First-principles data

C₄MoSi₂Ti₅ (P3m1), point defect Ti_{Mo} (q = 0), calculated in a cell of 48 atoms
functional: r2SCAN meta-GGA
density of states within about 0.4 eV of the Fermi level: 0.313 states/eV per atom

In3AsSb2 (P1)
functional: DFT (PBEsol)
lattice constant a: 4.320 Å
lattice constant b: 4.321 Å
lattice constant c: 8.468 Å